DFT results

| Formula | Symmetry | Case | Theory | Density of states within about 0.2 eV of the Fermi energy [states/eV per atom] |
|---|---|---|---|---|
| tetragonal Zr₅Te₄ | I4/m | (101) facet, 7.2 Å thick | PBEsol | 0.987 |
| rhombohedral TaNb₂C₂ | R3̄m | (112̄0) facet, 7.8 Å thick | r²SCAN | 0.603 |